Computed values

Formula & Space group & System & Theory & Computed electronic band gap [eV] \\
\hline
TaFeB & P-62m & (10-10) surface plane, film thickness 20.5 Å & HSE06 & 0.00 \\
Zr2NbAg & - & (110) film, thickness ≈ 7 Å, Li substituted for the outermost Ag & HSE12s & 0.00 \\
WMo2Se4Te2 & Cm & - & N12-SX & 1.33 \\
Cu2CdGeSe2Te2 & P1 & - & LDA & 0.00 \\
Co2Ni2Cu & - & (10-10) film, around 8 Å in thickness, indices relative to the ordered structure's axes, outermost Ni exchanged for Pd & HSE12s & 0.00 \\
CuAsSe & Pnma & - & vdW-DF2 & 0.00 \\
Sc6IrAg5 & Cmmm & (010) surface plane, film thickness 7.1 Å & PBEsol & 0.00 \\
CsZnInCl6 & P312 & (11-20) surface, 6.5 Å film & HSE06 & 5.03 \\
Hf4Zr2CO2 & C2/m & - & HSE06 & 0.00 \\
Zr4RuOs3Fe4Sn4 & P-43m & - & PBEsol & 0.00 \\
Ba2AgCu & R3m & - & SG4 & 0.00 \\
YZr2N3 & P-3m1 & - & BEEF-vdW & 0.00 \\